First-principles data

compound  symmetry  case  theory  remark  m$_e$* [m_e]  measured
CdPb$_2$S$_2$Se  Imm2  under +1.5% shear between [001] and [100]  DFT (r2SCAN)  doubtful  0.19  -
GaBr2  C2/m  at 3 GPa  LAK  -  0.37  -
LiHS  Pmc21  -  DFT (PBEsol)  -  0.47  -
Al$_3$GaIn$_3$P$_7$  R3m  (0001)-plane biaxial strain: -1%  DFT (r2SCAN)  -  0.36  -
HfSnS4  P-3m1  on the lattice of HfTiS4  HSE06+D3(BJ)  -  0.60  -
C$_4$H$_{10}$N$_2$S$_4$  P2$_1$/c  under +4.5% shear between [010] and [001]  rVV10  -  1.42  -
Na$_3$SiTe$_3$  C2/m  -  DFT (PBEsol)  -  0.38  -
Mg2SiO4  P-3m1  -  PBEsol+D3(BJ)  -  0.40  -
Hg$_2$Cd$_5$S$_6$Se  R3m  -  DFT (r2SCAN)  -  0.08  -
Li4CdP2  R-3m  -  DFT (r2SCAN)  -  0.50  -
Zn$_7$PbO$_8$  P3m1  -  DFT (LDA)  -  0.63  -
BiLaSrBaO$_6$  Cm  -  mBJ  -  0.58  -
Al$_2$LuLaO$_6$  Imm2  -  DFT (PBEsol)  -  0.84  -
K4Cd4As2BiSb  I4mm  -  DFT (r2SCAN)  -  0.19  -
SiO$_2$  P1  +2% strain applied along the [100] axis  hybrid DFT (HSE06)  -  0.58  SiO2 (amorphous): electron mass = 0.5 m_e (film, tunnelling effective mass, thermally grown thin oxide, Fowler-Nordheim tunnelling)
Cu$_2$MgSiSe$_4$  Pmn2$_1$  -  DFT (r2SCAN)  -  0.17  -